Calculations on the etch step (*O)3SiF + COF2(g) → (*O)2SiF2 + *OCOF (COF2 breaking the Si-O back bond) on low-cristobalite SiO2(101) surface with 4.9 F per 100 Å² (1.63 nm² cell) with r²SCAN+rVV10 yield a Si-F distance at the transition state (a bond that the reaction forms) of 1.83 Å, a O-C distance at the transition state (a bond that the reaction forms) of 1.71 Å, a F-C distance at the transition state (a bond that the reaction breaks) of 1.64 Å, a Si-O distance at the transition state (a bond that the reaction breaks) of 1.78 Å and a lower bound on the transition state's imaginary frequency of 299 cm-1.